Simulation summary

Ba$_{3}$ZrRu$_{2}$O$_{9}$ (P6$_{3}$/mmc), (10$\bar{1}$0) slab by r²SCAN → surface energy 1.20 J/m²
Dy$_{3}$Co$_{3}$Cu (Cmcm), (011) slab by r²SCAN → surface energy 1.45 J/m²
Er$_{3}$CuAu$_{2}$Al$_{3}$ (P$\bar{6}$2m), (11$\bar{2}$1) slab by r²SCAN → surface energy 1.36 J/m²
Mn$_{3}$Ga$_{4}$ (C2/m), (001) slab by r²SCAN → surface energy 1.17 J/m²
AlB2-type yttrium diboride, (11$\bar{2}$2) slab by r²SCAN → surface energy 1.99 J/m²
Bi$_{2}$Ta$_{3}$S$_{6}$ (P6$_{3}$/mcm), (0001) slab by r2SCAN+rVV10 → surface energy 0.53 J/m²
Pd4B (C2/c), (11-1) surface by RPBE → surface energy 1.11 J/m²
Mg$_{18}$Zn$_{18}$TeSe$_{17}$S$_{18}$ (P3m1), (10$\bar{1}$0) slab by r²SCAN → surface energy 0.50 J/m²
Ir$_{3}$Al$_{2}$C (P4$_{1}$32), (110) slab by r²SCAN (remark: perhaps lowered by a distortion) → surface energy 1.10 J/m²
CaIn2S4 (Imma), (001) surface by r²SCAN (remark: may be polar) → surface energy 0.66 J/m²
W$_{4}$Mo (I4/m), (312) slab by r²SCAN → surface energy 3.60 J/m²
trizinc diantimonide (Zn$_{3}$Sb$_{2}$) (C2/m), (31$\bar{3}$) slab by r2SCAN+rVV10 → surface energy 0.48 J/m²
SrGa2 (P6/mmm), (10-11) surface by r2SCAN+rVV10 → surface energy 0.96 J/m²
Zr$_{4}$AlC$_{2}$ (Cmcm), (130) slab by r²SCAN → surface energy 1.78 J/m²
AgZnInS$_{3}$ (Cm), (51$\bar{2}$) slab by r²SCAN → surface energy 0.48 J/m²
FeCo$_{3}$Ni$_{3}$ (R3), (0001) slab by r²SCAN → surface energy 2.25 J/m²
spinel cadmium indium selenide, (311) slab by r2SCAN+rVV10 → surface energy 0.57 J/m²
Zn$_{16}$GeSi$_{16}$Sb$_{31}$ (C2), (201) slab by r²SCAN → surface energy 0.70 J/m²
GeSi7O16 (P3121), (10-10) surface by r²SCAN (remark: perhaps lowered by a distortion) → surface energy 2.19 J/m²
MnFe$_{2}$Ga$_{3}$ (P4/mmm), (103) slab by r²SCAN → surface energy 1.15 J/m²
TiFe$_{5}$ (Cmmm), (001) slab by r²SCAN → surface energy 2.39 J/m²
calcium scandate (CaSc$_{2}$O$_{4}$) (Pnma), (101) slab by r2SCAN+rVV10 → surface energy 1.71 J/m²
thorium dodecaboride (ThB$_{12}$) (Fm$\bar{3}$m), (331) slab by r2SCAN+rVV10 → surface energy 3.09 J/m²
Mn3Ni12As (Im-3m), (111) surface by r²SCAN → surface energy 1.97 J/m²
Ba$_{3}$SrNb$_{2}$O$_{9}$ (P6$_{3}$/m), (10$\bar{1}$4) slab by r²SCAN (remark: may be polar) → surface energy 1.14 J/m²
V$_{6}$CoNi (Pm$\bar{3}$), (211) slab, treated as non-magnetic by r²SCAN → surface energy 3.12 J/m²
Y$_{2}$Se (Cmcm), (130) slab by r2SCAN+rVV10 → surface energy 0.94 J/m²
ZnGa (Cmcm), (041) slab by r²SCAN → surface energy 0.51 J/m²
Au$_{5}$Cd$_{8}$ (I$\bar{4}$3m), (310) slab by r²SCAN → surface energy 0.73 J/m²
Sr$_{2}$TmTaO$_{6}$ (P2$_{1}$/c), (001) slab by r²SCAN → surface energy 1.25 J/m²
arsenopyrite-type FeSbS, (010) slab, treated as non-magnetic by r²SCAN → surface energy 1.02 J/m²
Er$_{3}$Ni$_{7}$Be$_{2}$ (R$\bar{3}$m), (0001) slab, treated as non-magnetic by r²SCAN → surface energy 1.86 J/m²